Relaxed structures from a DFT study of interstitial H near the interface of amorphous Al2O3 on β-Ga2O3(-201)

They can include metastable forms and reference structures, such as a clean host or a free molecule. Learned potentials proposed many of the starting structures, and made any amorphous part.

A periodic cell (Al48Ga60HO162, charge +1), relaxed in r2SCAN:
271
Lattice="10.5862 0 0 0.3246 10.5813 0 0 0 25.3893" pbc="T T T"
Al 0.466 9.922 0.036
Ga 5.975 8.665 0.127
Ga 3.686 6.642 0.235
Ga 7.828 0.133 0.424
Ga 9.881 2.24 0.358
Ga 1.694 4.22 0.461
O 3.383 4.842 0.829
O 5.455 6.929 0.789
O 7.612 9.06 1.032
O 0.985 2.656 1.092
O 0.405 5.504 1.077
O 4.77 9.944 1.103
O 9.592 0.457 1.18
O 3.886 1.901 1.244
O 6.205 4.01 1.167
O 8.393 6.124 1.166
O 6.656 1.425 1.264
O 2.612 7.685 1.284
O 10.493 8.482 1.309
O 1.852 10.419 1.317
O 8.807 3.38 1.4
Ga 6.46 5.872 2.031
Ga 4.345 3.75 2.096
Ga 2.082 1.589 2.238
Ga 8.694 8.013 2.189
Ga 3.217 9.266 2.17
Ga 1.043 7.178 2.251
Ga 5.07 0.783 2.427
Ga 7.272 2.889 2.489
Ga 9.383 4.939 2.483
Ga 10.845 10.103 2.634
O 4.941 5.3 3.137
O 2.764 3.201 3.169
O 7.124 7.351 3.16
O 3.318 0.374 3.301
O 5.507 2.516 3.339
O 9.897 6.709 3.261
O 7.668 4.63 3.36
O 2.075 6.022 3.43
O 4.29 8.179 3.418
O 1.492 8.823 3.41
O 0.632 1.066 3.494
O 9.261 9.437 3.458
O 6.459 10.246 3.51
O 8.331 1.757 3.599
O 10.523 3.919 3.57
Ga 3.786 6.488 3.962
Ga 5.989 8.526 4.017
Ga 1.661 4.35 4.074
Ga 7.797 0.093 4.157
Ga 10.013 2.255 4.154
Ga 9.75 6.885 5.132
Ga 3.188 0.523 5.157
Ga 5.373 2.65 5.196
Ga 7.556 4.771 5.209
Ga 1.378 8.955 5.25
O 4.889 0.961 5.721
O 9.261 5.21 5.73
O 0.844 7.281 5.747
O 7.07 3.085 5.754
O 3.061 9.435 5.757
O 4.218 3.844 5.941
O 1.489 4.489 5.938
O 6.404 5.965 5.944
O 3.661 6.607 5.869
O 8.603 8.059 5.947
O 5.857 8.711 5.9
O 7.682 0.262 5.997
O 2.058 1.718 5.967
O 9.868 2.393 6
O 10.789 10.169 5.981
Ga 4.848 5.385 6.94
Ga 4.095 8.354 6.94
Ga 0.498 1.138 6.984
Ga 8.101 2.03 7.011
Ga 2.675 3.256 6.973
Ga 10.286 4.146 6.985
Ga 1.896 6.235 6.955
Ga 7.048 7.492 6.954
Ga 9.228 9.592 6.982
Ga 6.25 10.485 6.969
O 9.311 0.781 8.003
O 6.543 1.446 8.011
O 0.914 2.905 7.996
O 8.729 3.574 8.019
O 3.102 5.026 7.987
O 0.347 5.661 8.012
O 5.273 7.128 7.974
O 2.524 7.78 7.963
O 7.453 9.234 7.986
O 4.713 9.893 7.986
O 1.532 0.072 8.224
O 3.713 2.2 8.215
O 5.883 4.329 8.214
O 8.074 6.432 8.218
O 10.26 8.532 8.223
Ga 3.233 0.511 8.754
Ga 5.399 2.651 8.783
Ga 7.57 4.766 8.796
Ga 9.771 6.854 8.783
Ga 1.376 8.964 8.765
Ga 0.779 3.054 9.847
Ga 2.973 5.162 9.849
Ga 5.159 7.266 9.833
Ga 7.334 9.378 9.839
Ga 9.182 0.923 9.852
O 0.287 1.373 10.417
O 2.471 3.489 10.42
O 4.658 5.605 10.442
O 6.844 7.705 10.428
O 9.018 9.826 10.422
O 5.851 0.003 10.609
O 3.105 0.654 10.62
O 8.027 2.127 10.627
O 10.208 4.248 10.634
O 3.99 8.453 10.606
O 1.239 9.098 10.63
O 5.281 2.789 10.651
O 7.461 4.909 10.669
O 1.819 6.345 10.666
O 9.654 7.002 10.654
Ga 1.337 0.293 11.616
Ga 6.466 1.547 11.629
Ga 8.655 3.666 11.644
Ga 2.447 7.884 11.646
Ga 10.071 8.748 11.646
Ga 4.622 9.999 11.604
Ga 3.518 2.424 11.655
Ga 5.687 4.545 11.7
Ga 0.249 5.775 11.668
Ga 7.877 6.646 11.69
O 1.973 1.82 12.647
O 10.694 10.291 12.637
O 4.717 1.186 12.705
O 6.917 3.317 12.73
O 4.116 3.969 12.673
O 6.318 6.08 12.714
O 8.515 8.186 12.669
O 2.855 9.624 12.653
O 7.501 0.482 12.837
O 9.695 2.606 12.848
O 9.104 5.435 12.763
O 0.662 7.542 12.778
O 5.648 8.932 12.83
O 1.26 4.718 12.898
O 3.442 6.867 12.956
Ga 9.207 0.918 13.338
Ga 0.811 3.017 13.391
Ga 2.954 5.166 13.448
Ga 7.338 9.381 13.356
Ga 5.146 7.284 13.456
Al 2.763 9.76 14.412
Al 4.646 1.23 14.501
Al 6.866 3.404 14.519
Al 9.101 5.514 14.56
Al 0.532 7.676 14.568
O 4.418 10.172 14.933
O 6.271 1.788 14.995
O 1.272 0.27 15.144
O 8.521 3.905 15.081
O 2.131 8.259 15.14
O 9.074 1.004 15.183
O 0.732 2.954 15.235
O 5.651 4.552 15.212
O 10.701 6.039 15.198
O 7.228 9.522 15.216
O 2.867 5.064 15.267
O 8 6.709 15.326
O 5.32 7.395 15.314
O 3.509 2.325 15.352
O 9.956 8.774 15.402
Al 6.414 6.088 15.923
Al 1.847 1.734 16.014
Al 7.282 0.719 16.106
Al 4.061 3.904 16.093
Al 5.512 9.084 16.143
Al 9.629 2.75 16.203
Al 10.504 10.382 16.164
Al 8.347 8.428 16.305
Al 1.387 5.135 16.448
H 9.847 6.621 16.866
Al 2.329 8.336 16.93
O 5.621 0.139 17.043
O 0.091 1.395 17.131
O 7.961 2.266 17.056
O 10.469 4.213 17.202
O 8.69 10.201 17.211
O 6.773 8.098 17.327
O 3.936 9.057 17.255
O 2.655 4.173 17.438
O 6.906 5.243 17.397
O 1.517 6.791 17.362
O 1.042 9.479 17.445
O 2.591 1.052 17.551
O 9.383 7.056 17.616
O 5.091 3.493 17.661
Al 4.079 0.157 17.92
Al 6.948 3.368 18.09
Al 1.063 0.443 18.299
Al 8.169 5.866 18.392
Al 3.818 4.096 18.733
Al 7.806 0.528 18.824
Al 0.52 7.385 18.831
Al 10.231 4.081 18.939
O 8.465 4.217 18.996
Al 6.636 8.283 19.107
O 6.625 1.888 19.167
O 10.742 5.721 19.588
O 4.371 0.429 19.667
O 4.199 5.543 19.661
O 7.568 6.845 19.697
O 2.13 7.876 19.667
O 4.939 8.328 19.709
O 7.564 9.628 19.706
O 9.174 0.671 19.871
O 0.486 2.852 19.864
O 10.32 8.557 19.916
O 1.185 0.152 19.964
O 3.496 2.921 20.008
Al 3.649 7.154 20.135
Al 5.22 2.045 20.292
Al 1.957 3.045 20.843
Al 4.426 9.705 20.808
Al 10.541 1.262 20.918
Al 1.242 9.112 20.897
Al 9.068 9.595 20.88
O 5.829 3.693 20.97
Al 5.049 5.27 21.351
Al 0.343 5.783 21.352
Al 8.02 6.499 21.398
O 1.685 4.632 21.694
O 9.249 5.22 21.836
O 4.107 6.837 21.813
O 2.93 9.41 21.782
O 8.666 8.033 21.936
O 10.609 10.221 21.921
O 5.397 1.45 21.982
O 1.579 1.799 21.97
O 6.43 6.236 22.035
O 0.912 7.306 22.014
O 5.57 9.295 22.078
O 9.504 2.195 22.234
O 8.155 10.554 22.305
Al 6.174 0.05 22.755
Al 5.62 3.108 22.778
O 4.31 4.387 22.774
Al 5.501 7.626 22.832
Al 8.895 3.716 22.908
Al 9.262 0.639 23.231
Al 2.672 4.736 23.198
O 7.199 3.691 23.498
Al 3.117 9.395 23.579
Al 1.748 1.7 23.698
Al 8.639 8.265 23.696
Al 0.992 7.352 23.753
O 6.929 7.931 23.995
O 3.068 0.515 24.112
O 2.076 3.385 24.169
O 2.212 6.119 24.222
O 9.877 7.017 24.245
O 4.286 8.147 24.191
O 1.532 8.94 24.265
O 0.241 1.01 24.362
O 5.286 2.394 24.417
O 9.767 4.132 24.407
O 9.418 9.712 24.401
O 6.214 10.475 24.506
O 8.267 1.655 24.675
Al 4.502 0.951 25.161
Al 6.829 2.869 25.165
Al 9.588 5.635 25.307

A periodic cell (Al48Ga60HO162, charge -1), relaxed in r2SCAN:
271
Lattice="10.5862 0 0 0.3246 10.5813 0 0 0 25.3893" pbc="T T T"
Al 0.484 9.942 0.042
Ga 5.986 8.684 0.131
Ga 3.699 6.661 0.23
Ga 7.846 0.145 0.427
Ga 9.896 2.261 0.358
Ga 1.709 4.243 0.454
O 3.397 4.859 0.842
O 5.468 6.94 0.797
O 1.001 2.679 1.098
O 0.418 5.522 1.083
O 7.619 9.08 1.051
O 4.781 9.953 1.115
O 9.61 0.472 1.192
O 3.898 1.914 1.245
O 6.219 4.019 1.166
O 8.404 6.135 1.17
O 6.663 1.432 1.273
O 2.626 7.693 1.296
O 10.506 8.492 1.322
O 1.867 10.431 1.324
O 8.823 3.388 1.416
Ga 6.47 5.879 2.033
Ga 4.355 3.757 2.098
Ga 2.091 1.599 2.237
Ga 8.705 8.022 2.192
Ga 3.229 9.275 2.177
Ga 1.054 7.185 2.257
Ga 5.082 0.787 2.428
Ga 7.281 2.893 2.489
Ga 9.39 4.946 2.489
Ga 10.855 10.108 2.64
O 4.953 5.305 3.141
O 2.777 3.205 3.172
O 7.135 7.356 3.164
O 3.327 0.382 3.303
O 5.513 2.522 3.339
O 9.904 6.713 3.266
O 7.673 4.636 3.362
O 2.087 6.022 3.429
O 4.303 8.18 3.42
O 1.502 8.829 3.417
O 0.642 1.074 3.491
O 9.271 9.441 3.462
O 6.468 10.247 3.512
O 8.339 1.756 3.596
O 10.534 3.921 3.566
Ga 3.795 6.491 3.967
Ga 6 8.528 4.026
Ga 1.67 4.352 4.076
Ga 7.806 0.095 4.162
Ga 10.021 2.259 4.154
Ga 9.748 6.882 5.141
Ga 3.188 0.521 5.163
Ga 5.371 2.646 5.2
Ga 7.553 4.769 5.215
Ga 1.378 8.953 5.261
O 4.894 0.952 5.709
O 7.074 3.076 5.738
O 9.264 5.2 5.717
O 0.85 7.271 5.733
O 3.069 9.426 5.746
O 4.212 3.842 5.932
O 1.486 4.484 5.932
O 6.398 5.965 5.937
O 3.663 6.603 5.866
O 8.597 8.058 5.941
O 5.86 8.708 5.901
O 7.684 0.254 5.995
O 2.047 1.716 5.951
O 9.866 2.385 5.993
O 10.783 10.166 5.973
Ga 4.843 5.381 6.948
Ga 4.093 8.348 6.949
Ga 0.496 1.13 6.993
Ga 8.1 2.019 7.009
Ga 2.665 3.248 6.976
Ga 10.283 4.137 6.987
Ga 1.892 6.229 6.959
Ga 7.047 7.487 6.968
Ga 9.227 9.585 6.996
Ga 6.249 10.475 6.976
O 9.309 0.77 7.997
O 6.536 1.441 7.988
O 0.906 2.892 7.988
O 8.722 3.566 7.994
O 3.091 5.015 7.977
O 0.342 5.656 7.996
O 5.271 7.122 7.972
O 2.519 7.775 7.953
O 7.453 9.225 7.989
O 4.706 9.887 7.978
O 1.539 0.047 8.2
O 3.71 2.168 8.173
O 5.891 4.306 8.184
O 8.089 6.409 8.191
O 10.274 8.508 8.2
Ga 3.228 0.497 8.774
Ga 5.382 2.636 8.768
Ga 7.572 4.752 8.794
Ga 9.773 6.841 8.801
Ga 1.375 8.952 8.786
Ga 5.154 7.257 9.849
Ga 9.178 0.903 9.862
Ga 0.761 3.033 9.859
Ga 2.936 5.144 9.853
Ga 7.333 9.356 9.864
O 0.294 1.338 10.385
O 2.469 3.451 10.375
O 4.641 5.577 10.375
O 6.857 7.667 10.394
O 9.031 9.794 10.391
O 3.091 0.625 10.624
O 8.018 2.115 10.597
O 5.23 2.748 10.608
O 10.184 4.237 10.593
O 7.452 4.885 10.646
O 9.657 6.995 10.65
O 3.98 8.432 10.615
O 1.241 9.085 10.634
O 6.154 10.569 10.582
O 1.796 6.337 10.657
Ga 1.325 0.279 11.643
Ga 6.451 1.524 11.618
Ga 5.651 4.524 11.625
Ga 4.622 9.979 11.633
Ga 3.485 2.398 11.668
Ga 8.642 3.661 11.652
Ga 0.23 5.749 11.696
Ga 7.875 6.619 11.72
Ga 2.429 7.857 11.68
Ga 10.068 8.73 11.668
O 1.928 1.818 12.63
O 6.806 3.232 12.617
O 4.093 3.954 12.629
O 6.263 6.065 12.624
O 8.503 8.177 12.643
O 10.675 10.293 12.616
O 4.681 1.143 12.715
O 9.136 5.418 12.732
O 2.854 9.593 12.666
O 7.5 0.433 12.798
O 9.676 2.59 12.832
O 1.283 4.659 12.838
O 0.673 7.549 12.791
O 5.682 8.899 12.805
O 3.445 6.825 12.96
Ga 9.181 0.908 13.346
Ga 7.356 9.347 13.432
Ga 0.778 3.013 13.457
Ga 2.946 5.129 13.494
Ga 5.148 7.266 13.469
Al 6.457 3.442 14.365
Al 2.799 9.66 14.438
Al 4.657 1.13 14.539
Al 9.111 5.465 14.624
Al 0.537 7.649 14.618
O 7.586 4.628 14.774
O 6.262 1.769 14.937
O 4.455 10.067 14.925
H 9.543 3.832 15.012
O 1.319 0.163 15.178
O 9.12 0.977 15.174
O 5.256 4.503 15.166
O 10.762 6.013 15.151
O 2.175 8.18 15.172
O 0.884 2.804 15.263
O 2.71 4.983 15.274
O 5.467 7.326 15.281
O 7.287 9.556 15.256
O 3.541 2.227 15.4
O 8.134 6.857 15.364
O 10.017 8.804 15.425
Al 6.58 5.856 15.66
Al 1.932 1.606 16.017
Al 7.342 0.769 16.087
Al 3.922 3.876 16.147
Al 9.812 2.746 16.247
Al 5.626 9.017 16.173
Al 10.515 10.37 16.184
Al 8.473 8.305 16.418
Al 1.33 5.201 16.474
O 8.027 2.432 16.895
O 5.634 0.179 17.011
Al 2.363 8.301 16.974
O 0.13 1.343 17.163
O 10.565 4.168 17.247
O 6.907 5.275 17.319
O 3.981 9.024 17.267
O 8.726 10.312 17.264
O 1.521 6.796 17.396
O 6.801 8.2 17.395
O 2.678 4.229 17.499
O 1.052 9.43 17.499
O 2.624 0.993 17.587
O 5.113 3.483 17.711
O 9.328 7.233 17.754
Al 4.132 0.125 17.914
Al 7.002 3.452 17.995
Al 1.095 0.397 18.317
Al 8.153 5.999 18.302
Al 0.336 7.45 18.706
Al 3.867 4.139 18.758
Al 7.83 0.513 18.856
Al 10.217 4.154 18.957
O 8.464 4.324 18.953
O 6.713 1.928 19.119
Al 6.645 8.305 19.14
O 10.742 5.775 19.594
O 4.427 0.456 19.665
O 4.223 5.583 19.701
O 7.469 6.815 19.724
O 2.138 7.926 19.679
O 4.945 8.365 19.749
O 7.57 9.646 19.773
O 9.173 0.688 19.933
O 0.457 2.906 19.906
O 1.196 0.19 19.993
O 3.522 2.957 20.035
O 10.332 8.605 19.963
Al 3.642 7.193 20.146
Al 5.288 2.082 20.241
Al 1.963 3.085 20.827
Al 4.441 9.744 20.814
Al 10.554 1.294 20.926
Al 1.266 9.117 20.878
Al 9.092 9.609 20.901
O 5.863 3.726 20.98
Al 0.363 5.837 21.328
Al 5.072 5.306 21.355
Al 8.014 6.495 21.38
O 1.698 4.673 21.697
O 4.12 6.869 21.838
O 2.947 9.453 21.799
O 9.27 5.242 21.853
O 8.672 8.025 21.939
O 5.455 1.479 21.959
O 1.597 1.845 21.976
O 0.935 7.335 22.038
O 10.636 10.251 21.961
O 6.446 6.245 22.096
O 5.566 9.329 22.111
O 9.516 2.215 22.267
O 8.177 10.539 22.359
Al 6.19 0.076 22.759
Al 5.643 3.133 22.757
O 4.33 4.411 22.782
Al 5.514 7.648 22.839
Al 8.918 3.747 22.908
Al 9.293 0.649 23.236
Al 2.689 4.764 23.185
O 7.221 3.707 23.507
Al 3.134 9.418 23.58
Al 1.764 1.728 23.694
Al 8.651 8.293 23.684
Al 1.008 7.375 23.765
O 6.944 7.965 24.012
O 3.08 0.54 24.122
O 2.094 3.414 24.172
O 2.228 6.135 24.24
O 4.299 8.168 24.215
O 9.892 7.045 24.262
O 1.558 8.956 24.29
O 0.264 1.034 24.381
O 5.299 2.416 24.408
O 9.779 4.147 24.426
O 9.441 9.725 24.427
O 6.226 10.502 24.518
O 8.28 1.671 24.696
Al 4.517 0.978 25.157
Al 6.843 2.886 25.154
Al 9.603 5.659 25.31

A periodic cell (Al48Ga60HO162, charge -1), relaxed in r2SCAN:
271
Lattice="10.5862 0 0 0.3246 10.5813 0 0 0 25.3893" pbc="T T T"
Al 0.454 9.955 0.042
Ga 5.965 8.698 0.142
Ga 3.676 6.672 0.231
Ga 7.821 0.157 0.423
Ga 9.875 2.267 0.36
Ga 1.684 4.251 0.463
O 3.375 4.87 0.838
O 5.447 6.951 0.796
O 0.979 2.685 1.1
O 0.393 5.532 1.082
O 7.601 9.091 1.051
O 4.763 9.964 1.117
O 9.588 0.481 1.191
O 6.201 4.033 1.174
O 8.383 6.148 1.171
O 6.649 1.445 1.278
O 3.879 1.922 1.252
O 2.607 7.706 1.296
O 10.488 8.504 1.319
O 1.848 10.441 1.324
O 8.802 3.402 1.407
Ga 6.454 5.892 2.033
Ga 4.34 3.77 2.097
Ga 2.078 1.609 2.24
Ga 8.69 8.034 2.192
Ga 3.213 9.284 2.181
Ga 1.039 7.196 2.257
Ga 5.071 0.798 2.431
Ga 7.268 2.906 2.494
Ga 9.378 4.957 2.485
Ga 10.844 10.118 2.64
O 4.939 5.315 3.138
O 2.763 3.217 3.166
O 7.122 7.366 3.162
O 3.319 0.387 3.306
O 5.503 2.53 3.342
O 9.896 6.724 3.265
O 7.666 4.645 3.364
O 2.077 6.033 3.426
O 4.293 8.188 3.42
O 1.494 8.839 3.416
O 0.632 1.083 3.49
O 9.262 9.452 3.459
O 6.46 10.256 3.513
O 8.334 1.766 3.59
O 10.524 3.93 3.558
Ga 3.786 6.499 3.969
Ga 5.99 8.537 4.027
Ga 1.659 4.362 4.072
Ga 7.798 0.106 4.158
Ga 10.013 2.269 4.152
Ga 9.755 6.885 5.141
Ga 3.205 0.513 5.167
Ga 5.383 2.648 5.205
Ga 7.562 4.771 5.218
Ga 1.392 8.952 5.261
O 4.908 0.953 5.712
O 7.088 3.074 5.735
O 9.275 5.2 5.712
O 0.859 7.272 5.73
O 3.084 9.42 5.75
O 4.221 3.845 5.924
O 1.491 4.481 5.927
O 6.405 5.97 5.932
O 3.667 6.604 5.868
O 8.608 8.064 5.939
O 5.868 8.712 5.902
O 7.699 0.264 5.992
O 2.069 1.71 5.951
O 9.881 2.382 5.992
O 10.799 10.167 5.973
Ga 4.855 5.382 6.948
Ga 0.515 1.127 6.988
Ga 8.117 2.019 7.011
Ga 2.687 3.244 6.968
Ga 10.3 4.138 6.984
Ga 1.903 6.229 6.956
Ga 7.053 7.493 6.965
Ga 4.107 8.346 6.964
Ga 9.241 9.59 6.991
Ga 6.265 10.481 6.978
O 9.33 0.768 8.005
O 6.555 1.441 7.994
O 0.934 2.881 7.975
O 8.741 3.566 7.984
O 3.097 5.005 7.965
O 0.353 5.662 7.988
O 5.286 7.118 7.978
O 2.53 7.773 7.957
O 7.475 9.24 7.981
O 4.727 9.888 7.982
O 1.565 0.045 8.201
O 3.738 2.175 8.188
O 5.912 4.294 8.161
O 8.107 6.41 8.167
O 10.289 8.518 8.202
Ga 3.253 0.499 8.777
Ga 5.414 2.637 8.79
Ga 7.587 4.755 8.768
Ga 9.782 6.85 8.787
Ga 1.393 8.954 8.79
Ga 0.817 2.99 9.84
Ga 2.969 5.121 9.84
Ga 9.213 0.881 9.874
Ga 5.2 7.222 9.877
Ga 7.354 9.383 9.853
O 4.674 5.527 10.329
O 6.913 7.684 10.347
O 0.342 1.302 10.379
O 2.509 3.43 10.386
O 9.057 9.778 10.417
O 10.242 4.21 10.529
O 5.87 0.008 10.603
O 3.137 0.618 10.631
O 8.042 2.091 10.596
O 5.296 2.759 10.641
O 7.496 4.874 10.612
O 1.839 6.323 10.65
O 9.681 6.989 10.642
O 4.027 8.411 10.636
O 1.271 9.068 10.643
Ga 1.357 0.252 11.65
Ga 8.693 3.632 11.589
Ga 0.282 5.714 11.631
Ga 4.663 9.981 11.631
Ga 6.495 1.545 11.682
Ga 3.544 2.395 11.68
Ga 5.691 4.508 11.656
Ga 7.896 6.609 11.675
Ga 2.46 7.851 11.683
Ga 10.085 8.708 11.695
O 6.188 6.172 12.407
O 2.005 1.777 12.645
O 4.117 3.965 12.636
O 9.216 5.327 12.627
O 10.703 10.272 12.64
O 4.757 1.181 12.731
O 9.776 2.533 12.739
O 6.937 3.31 12.686
O 8.52 8.123 12.699
O 2.887 9.589 12.672
O 7.549 0.43 12.82
O 1.307 4.645 12.842
O 0.682 7.515 12.791
O 5.706 8.93 12.826
O 3.452 6.834 12.978
Ga 9.224 0.913 13.375
Ga 0.844 2.968 13.411
Ga 5.169 7.282 13.435
Ga 7.386 9.351 13.446
Ga 2.968 5.131 13.486
Al 9.17 5.192 14.441
Al 2.817 9.696 14.444
Al 6.924 3.613 14.517
O 7.458 5.44 14.459
Al 4.739 1.241 14.56
Al 0.5 7.605 14.615
O 4.464 10.163 14.934
O 6.358 1.874 14.99
O 8.758 3.559 15.037
O 10.644 5.94 15.12
O 1.318 0.197 15.172
O 9.116 0.915 15.209
O 0.794 2.856 15.239
O 2.142 8.2 15.154
O 5.442 4.472 15.277
O 2.764 5.012 15.281
O 5.415 7.404 15.273
O 7.236 9.604 15.264
O 3.534 2.279 15.401
O 9.99 8.755 15.436
H 7.947 7.168 15.691
Al 6.463 6.004 15.765
Al 1.901 1.666 16.013
Al 7.317 0.741 16.095
Al 4 3.889 16.148
Al 5.581 9.092 16.171
Al 10.547 10.326 16.159
Al 9.703 2.648 16.254
Al 1.322 5.142 16.475
Al 8.435 8.444 16.591
O 5.611 0.229 17.04
Al 2.341 8.291 16.951
O 0.118 1.327 17.147
O 8.011 2.199 17.181
O 10.504 4.133 17.225
O 6.993 5.266 17.285
O 3.938 9.061 17.254
O 8.712 10.212 17.27
O 1.479 6.78 17.352
O 6.694 8.256 17.443
O 2.665 4.206 17.483
O 1.045 9.424 17.491
O 2.598 1.032 17.582
O 5.115 3.536 17.769
O 9.302 7.253 17.787
Al 4.096 0.158 17.928
Al 6.975 3.418 18.107
Al 1.082 0.399 18.31
Al 8.158 6.006 18.345
Al 0.328 7.458 18.713
Al 7.805 0.618 18.805
Al 3.823 4.155 18.776
Al 10.189 4.142 18.945
O 8.434 4.322 19.003
O 6.632 1.955 19.235
Al 6.589 8.351 19.181
O 10.714 5.769 19.582
O 4.359 0.478 19.686
O 4.169 5.603 19.715
O 7.42 6.839 19.731
O 2.08 7.915 19.667
O 4.882 8.391 19.77
O 7.534 9.705 19.75
O 9.149 0.721 19.904
O 0.434 2.911 19.901
O 1.167 0.19 19.987
O 10.291 8.62 19.957
O 3.474 2.979 20.053
Al 3.591 7.211 20.164
Al 5.205 2.102 20.297
Al 1.918 3.102 20.845
Al 4.382 9.768 20.831
Al 10.521 1.306 20.916
Al 1.212 9.127 20.883
Al 9.04 9.652 20.869
O 5.803 3.754 21.017
Al 0.317 5.85 21.324
Al 5.02 5.331 21.379
Al 7.968 6.523 21.39
O 1.651 4.688 21.707
O 2.893 9.455 21.806
O 9.225 5.269 21.852
O 4.071 6.891 21.852
O 8.624 8.059 21.932
O 10.59 10.274 21.947
O 5.376 1.503 22.003
O 1.565 1.85 21.978
O 0.89 7.351 22.033
O 6.4 6.273 22.104
O 5.518 9.354 22.121
O 9.486 2.238 22.259
O 8.134 10.579 22.346
Al 6.15 0.101 22.764
Al 5.599 3.163 22.789
O 4.287 4.444 22.817
Al 8.883 3.766 22.908
Al 5.473 7.673 22.85
Al 9.255 0.672 23.229
Al 2.64 4.783 23.198
O 7.19 3.728 23.518
Al 3.097 9.43 23.589
Al 1.734 1.739 23.697
Al 8.616 8.313 23.678
Al 0.969 7.39 23.761
O 6.91 7.989 24.013
O 3.052 0.552 24.127
O 2.057 3.424 24.176
O 2.183 6.153 24.245
O 4.262 8.182 24.223
O 9.854 7.064 24.258
O 1.519 8.97 24.287
O 0.234 1.045 24.378
O 5.272 2.44 24.434
O 9.754 4.169 24.417
O 9.406 9.745 24.419
O 6.203 10.522 24.525
O 8.257 1.688 24.694
Al 4.492 0.992 25.162
Al 6.826 2.901 25.165
Al 9.577 5.674 25.307
